With DFT-PBEsol, we obtain for O5 Sr2 Zn3 (Immm) a hole mass (harmonic mean over directions) of 1.229 m_e, a shear modulus (Hill average) of 55.00 GPa, a Young's modulus (Hill average) of 143.2 GPa, a Poisson's ratio (Hill average) of 0.302 and a longitudinal speed of sound in a polycrystal of 5.744 km/s.
Calculations on Ge2 Hf1 O8 Sn1 (C2/m) with r2SCAN-L yield a hole mass (harmonic mean over directions) of 1.591 m_e.
With DFT-PBEsol, we obtain for O1 S1 Zn2 (Pm) a hole mass (harmonic mean over directions) of 0.413 m_e, a shear modulus (Hill average) of 35.66 GPa, a Young's modulus (Hill average) of 95.98 GPa, a highest zone-centre vibration of the computed cell of 485.7 cm⁻¹, an energy of mixing from ZnO and ZnS in the R3m structure of 69.63 meV/atom and a Poisson's ratio (Hill average) of 0.346.
With TASK, we obtain for Be1 Cd1 Mg1 Se4 Zn1 (I-4) a hole mass (harmonic mean over directions) of 0.625 m_e.
Calculations on AgSnGaF6 (P312) with DFT-r2SCAN (remark: doubtful) yield a hole mass (harmonic mean over directions) of 3.307 m_e.
With DFT-PBEsol, we obtain for Sb3O4I (P4/mmm) a hole mass (harmonic mean over directions) of 1.325 m_e, a shear modulus (Hill average) of 40.18 GPa, a Young's modulus (Hill average) of 102.0 GPa, an elastic constant C11 of 156.6 GPa and an elastic constant C12 of 86.92 GPa.
Calculations on Ir1 Na1 O6 Rb2 (Fm-3m) with DFT-r2SCAN (remark: doubtful) yield a hole mass (harmonic mean over directions) of 3.008 m_e.
Calculations on Sn3GeSe4 (Cm) with r2SCAN+rVV10 yield a hole mass (harmonic mean over directions) of 1.033 m_e, a highest zone-centre vibration of the computed cell of 232.9 cm⁻¹ and an energy of mixing from GeSe and SnSe in the I4/m structure of 5.745 meV/atom.